First-principles data

compound & case & method & remark & result \\
\hline
(101) surface of α-cristobalite SiO$_2$ with 4.9 Q³ silanols per nm² & reaction O-BH2* + H2O → O-BH(OH)* + H2 (co-reactant's ligand exchange; following O-H* + BH3 → O-BH2* + H2; the grafted B is bonded to one O of the surface), in-plane supercell area of 1.63 nm² & transition-state theory on HSE06-D3(BJ)//r²SCAN+rVV10 & r2SCAN+rVV10 missed its lab check on barriers & decadic logarithm of the unimolecular rate constant (s⁻¹) for reaction of the adsorbed complex at 300 °C 6.0; decadic logarithm of the unimolecular rate constant (s⁻¹) for reaction of the adsorbed complex at 400 °C 6.9 \\
Si(110) surface with all other surface sites capped by H & reaction SiCl4(g) → SiCl3* + Cl* (dissociative adsorption) at two top atoms that face each other across a trough (bare Si and bare Si), A = 1.25 nm² per surface cell & transition-state theory on r²SCAN+rVV10 & this method missed its lab check on barriers & log k (base 10, s⁻¹) referenced to the adsorbed state, T = 800 °C 9.3 \\
β-Si$_3$N$_4$(0001) bearing 6.0 NH$_2$ groups and 6.0 NH groups per nm² & reaction N-Zr(NMe2)3* + NH3 → N-Zr(NH2)(NMe2)2* + HNMe2 (co-reactant's ligand exchange; following N-H* + Zr(NMe2)4 → N-Zr(NMe2)3* + HNMe2; the grafted Zr is bonded to one NH and one NH2 of the surface), A = 1.50 nm² per surface cell & transition-state theory on ωB97M-V//r²SCAN+rVV10 & r2SCAN+rVV10 missed its lab check on barriers & log k (base 10, s⁻¹) referenced to the adsorbed state, T = 300 °C 3.0; log k (base 10, s⁻¹) referenced to the adsorbed state, T = 400 °C 4.3 \\
hydroxylated m-HfO$_2$(001) with 7.6 bridging OH per nm² & reaction O-H* + O-InMe2* → (O)2InMe* + CH4 (later ligand exchange; following O-H* + InMe3 → O-InMe2* + CH4; the grafted In is bonded to two O of the surface), in-plane supercell area of 1.06 nm² & transition-state theory on r²SCAN+rVV10 & this method missed its lab check on barriers & decadic logarithm of the unimolecular rate constant in s⁻¹ for barrier crossing at 100 °C 0.1; decadic logarithm of the unimolecular rate constant in s⁻¹ for barrier crossing at 200 °C 3.0; decadic logarithm of the unimolecular rate constant in s⁻¹ for barrier crossing at 300 °C 5.0; decadic logarithm of the unimolecular rate constant in s⁻¹ for barrier crossing at 400 °C 6.3 \\
hydroxylated α-Al$_2$O$_3$(0001), with 15.3 bridging OH per nm² & reaction O-H* + SiBr4 → O-SiBr3* + HBr (first ligand exchange), in-plane supercell area of 1.37 nm² & transition-state theory on rev-vdW-DF2//r²SCAN+rVV10 & r2SCAN+rVV10 missed its lab check on barriers & decadic logarithm of the unimolecular rate constant (s⁻¹) for reaction of the adsorbed complex at 300 °C 4.8; decadic logarithm of the unimolecular rate constant (s⁻¹) for reaction of the adsorbed complex at 400 °C 5.9 \\
H/Ge(100)-(2×1) with H-Ge-Ge-H dimers & etch step (*Ge)GeI3 → *GeI + GeI2(g) (GeI2 leaving; once the site has reacted with 2 HI), simulation cell of 1.28 nm² & transition-state theory on r²SCAN+rVV10 & this method missed its lab check on barriers; the products lie above the transition state & decadic logarithm of the rate coefficient in s⁻¹ for passage over the barrier at 25 °C 3.0; decadic logarithm of the rate coefficient in s⁻¹ for passage over the barrier at 250 °C 7.3; decadic logarithm of the rate coefficient in s⁻¹ for passage over the barrier at 600 °C 9.6 \\
hydrogen-passivated silicon (001) 2×1 surface having SB steps with rebonded edge atoms & reaction H* + H* → H2(g) (recombinative desorption) at the two atoms of the upper terrace's last dimer (Si-H and Ge-H), A = 4.73 nm² per surface cell & transition-state theory on r²SCAN+rVV10 & this method missed its lab check on barriers & common logarithm of the reaction rate constant over the barrier (s⁻¹) at T = 400 °C -2.5; common logarithm of the reaction rate constant over the barrier (s⁻¹) at T = 600 °C 1.2; common logarithm of the reaction rate constant over the barrier (s⁻¹) at T = 800 °C 3.5; common logarithm of the reaction rate constant over the barrier (s⁻¹) at T = 1000 °C 5.1 \\
amorphous Si$_2$N$_2$O with 1.7 × 10¹⁴ NH$_2$/cm², 3.4 × 10¹⁴ OH/cm² and 3.4 × 10¹⁴ NH/cm² & etch step (*N)(*O)2Si(NH2) + HCl(g) → (*N)(*O)2SiCl + NH3(g) (HCl replacing NH2), Si center, neighbors before reaction O (1.63 Å), O (1.64 Å), N (1.71 Å) and N (1.72 Å), scission of the 1.71 Å bond, 1.18 nm² cell & transition-state theory on HSE06-D3(BJ)//r²SCAN+rVV10 & r2SCAN+rVV10 missed its lab check on barriers; a higher saddle may lie on the way; a proton is already shared or passed in the adsorbed state; its edge-sharing tetrahedra may be unusually reactive; one patch of a glass that a learned potential made; one site of one small amorphous model; the saddle covers only a later part of the step; the surface is metastable, as it has a lower form & decadic logarithm of the barrier-crossing rate constant in s⁻¹ from the adsorbed state at 25 °C 0.3; decadic logarithm of the barrier-crossing rate constant in s⁻¹ from the adsorbed state at 250 °C 5.8; decadic logarithm of the barrier-crossing rate constant in s⁻¹ from the adsorbed state at 600 °C 8.7 \\